First-principles data

When the etch step (*O)SiF3 + MeOH(g) → *OH + SiF3(OCH3)(g) (MeOH breaking the last Si-O back bond; once the site has reacted with 2 HF) on a-SiO2 surface with OH coverage of 4.1 nm⁻² (scission of the 1.60 Å bond at the Si with starting bonds Si-F 1.56, 1.57, 1.57 Å and Si-O 1.60 Å, in-plane cell area 1.45 nm²) is calculated with HSE06-D3(BJ)//r2SCAN+rVV10 (remark: not checked against measurements; a better way to the gas may need less; one patch of a glass that a learned potential made; one site of one small amorphous model; the surface is metastable, as it has a lower form), the desorption energy E_des of the volatile product is 0.66 eV.